DFT results

At the PET-MAD-S 1.6 (machine-learned potential) level, the Ni2GeNb(100) surface (Pmmn) (d_slab = 4.0 Å) shows a surface formation energy of 2.09 J m⁻². At the PBE level, the (110) surface of PbLi2Sn intermetallic (Fm-3m) (d_slab = 9.9 Å) shows a surface formation energy of 0.45 J m⁻². At the PET-OMat-S+D3(BJ) (machine-learned potential) level, the (100) surface of yttrium scandium indium nitride Y2Sc2InN5 (C2/m) (d_slab = 18.8 Å) shows a surface formation energy of 2.99 J m⁻². At the MACE-MPA-0 (machine-learned potential) level, the (111) surface of L12 PtNi3 (Pm-3m) (8.4 Å film) shows a surface formation energy of 1.86 J m⁻². At the PBEsol level, the Pt2Mo-type VNi2(001) surface (Immm) (d_slab = 3.8 Å) shows a surface formation energy of 3.10 J m⁻². According to r2SCAN+D3(BJ)-ATM, the (100) surface of lithium vanadium aluminum oxide Li2VAlO4 (Pmmn) (d_slab = 4.0 Å) (remark: doubtful: it includes the strain energy of another functional's geometry) has a surface formation energy of 0.85 J m⁻². According to PBE+D3, the Ga3AlAs2Sb2(11-20) surface (P3m1) (d_slab = 6.3 Å) (remark: doubtful: it includes the strain energy of another functional's geometry) has a surface formation energy of 0.64 J m⁻². According to LDA, the (100) surface of gallium aluminum nitride GaAlN2 (P-4m2) (d_slab = 4.7 Å) (remark: doubtful: it includes the strain energy of another functional's geometry) has a surface formation energy of 2.43 J m⁻². At the MACE-MPA-0 (machine-learned potential) level, the full-Heusler TiRu2Al(110) surface (d_slab = 17.0 Å) shows a surface formation energy of 2.46 J m⁻². According to r2SCAN, the (110) surface of magnesium tantalum nitride MgTaN2 (P4/mmm) (d_slab = 4.4 Å) has a surface formation energy of 1.29 J m⁻². At the PBEsol level, the (11-20) surface of scandium indium aluminum nitride Sc2InAlN4 (R-3m) (d_slab = 6.3 Å) shows a surface formation energy of 2.22 J m⁻². According to optB88-vdW, the (10-10) surface of scandium gallium nitride ScGaN2 (R-3m) (d_slab = 5.4 Å) (remark: doubtful: it includes the strain energy of another functional's geometry) has a surface formation energy of 1.73 J m⁻². At the PBE level, the CdHgSTe(11-20) surface (R3m) (d_slab = 8.7 Å) (remark: doubtful: it includes the strain energy of another functional's geometry) shows a surface formation energy of 0.09 J m⁻². At the PET-MAD-S 1.6 (machine-learned potential) level, the (100) surface of TiMo intermetallic (Cmmm) (d_slab = 7.8 Å) shows a surface formation energy of 2.70 J m⁻². At the PET-MAD-S 1.6 (machine-learned potential) level, the TaNbAsP(010) surface (Imm2) (d_slab = 3.4 Å) shows a surface formation energy of 1.93 J m⁻². At the LDA level, the (001) surface of high-temperature clinoenstatite (MgSiO3) (C2/c) (d_slab = 7.4 Å) (remark: doubtful: it includes the strain energy of another functional's geometry) shows a surface formation energy of 1.46 J m⁻². At the PBE level, the Heusler TiNi2Al(110) surface (d_slab = 8.3 Å) shows a surface formation energy of 1.82 J m⁻². According to MEAM (force field), the ω-Ti(0001) surface (d_slab = 3.7 Å) has a surface formation energy of 1.91 J m⁻². When Ti (phase not stated) is measured, the mean surface energy is 1.69 J/m² (at melting point). At the PET-MAD-S 1.6 (machine-learned potential) level, the (110) surface of HfZr2Ti2N5 (I4/mmm) (8.9 Å film) shows a surface formation energy of 1.32 J m⁻². At the PBEsol level, the Li4NH(001) surface (I4_1/a) (d_slab = 7.4 Å) shows a surface formation energy of 0.87 J m⁻². At the r2SCAN+SOC level, the MnP-type IrSi(100) surface (Pnma) (d_slab = 8.4 Å) (remark: doubtful: it includes the strain energy of another functional's geometry) shows a surface formation energy of 2.72 J m⁻². According to optB86b-vdW, the (10-10) surface of ZrTi intermetallic (P-3m1) (d_slab = 7.9 Å) (remark: doubtful: it includes the strain energy of another functional's geometry) has a surface formation energy of 1.93 J m⁻². At the r2SCAN level, the (100) surface of zirconium oxide ZrO2 (P4_2/nmc) (d_slab = 9.0 Å) (remark: doubtful: it includes the strain energy of another functional's geometry) shows a surface formation energy of 1.62 J m⁻². Experimentally, ZrO2 (tetragonal, P42/nmc) has a mean surface energy of 0.9 J/m² (powder, nanostructure, surface enthalpy, nanocrystalline, area from XRD crystallite size, oxide melt solution calorimetry). At the PET-OMat-S (machine-learned potential) level, the Al2NP(11-20) surface (R-3m) (d_slab = 6.3 Å) shows a surface formation energy of 0.33 J m⁻². According to PBE, the Nb2CO(10-10) surface (R-3m) (d_slab = 3.7 Å) has a surface formation energy of 1.88 J m⁻². According to PBEsol, the (11-20) surface of Pb3SSeTe (P3m1) (8.9 Å film) (remark: doubtful: it includes the strain energy of another functional's geometry) has a surface formation energy of 0.33 J m⁻². According to PBEsol, the (11-20) surface of Cd2NF (R-3m) (6.9 Å film) has a surface formation energy of 0.97 J m⁻². According to PET-OMat-S (machine-learned potential), the (010) surface of MnFeP2 (Pmn21) (5.2 Å film) has a surface formation energy of 2.26 J m⁻². At the LDA level, the Ga2SeS(100) surface (Pmn2_1) (d_slab = 5.6 Å) (remark: doubtful: it includes the strain energy of another functional's geometry) shows a surface formation energy of 0.79 J m⁻². According to PBEsol, the (001) surface of Ru2Al3 intermetallic (I4/mmm) (d_slab = 7.1 Å) has a surface formation energy of 1.50 J m⁻². At the PBE level, the (010) surface of brookite TiO2 (Pbca) (4.6 Å film) (remark: doubtful: it includes the strain energy of another functional's geometry) shows a surface formation energy of 0.67 J m⁻². Measurements on TiO2 (brookite, Pbca) find a mean surface energy of 1 J/m² (calorimetry). According to vdW-DF-cx, the zinc-blende GaN(110) surface (d_slab = 4.8 Å) (remark: doubtful: it includes the strain energy of another functional's geometry) has a surface formation energy of 2.12 J m⁻².